## antiparallel bilayer of PtS2 on H-MoTe2 midway between AbA BaC and AbA CbA stacking, anion positions in capital letters, lowest plane first, strained to remove the lattice mismatch
DFT (LDA) results
remark: not checked against measurements
E − E(AbA BaC): 31.57 meV per unit cell
vertical separation between the closest atomic planes of neighboring layers: 3.159 Å
Δφ (electrostatic potential in vacuum, above minus below): -326.0 mV

## antiparallel bilayer of MgCl2 on H-MoTe2 in AbA CbA stacking, anion positions in capital letters, lowest plane first, strained to remove the lattice mismatch
optB86b-vdW results
remark: not checked against measurements; sensitive to the choice of valence shells
E − E(AbA BaC): 6.17 meV per unit cell
vertical separation between the closest atomic planes of neighboring layers: 3.449 Å